Simulation summary

* La3Ag5Zn6 [C2/m], neutral C interstitial, 28-atom cell, from the pure elements: DFT-PBEsol defect formation enthalpy ΔHf 2.04 eV
* monoclinic Sc₂Cu₂Si₃ [P2₁/m], neutral antisite copper on the scandium sublattice (Cu_Sc) (12-fold site), 28-atom cell, from the pure elements: DFT (LDA) (remark: doubtful: it includes the strain energy of another functional's geometry) defect formation enthalpy ΔHf 3.29 eV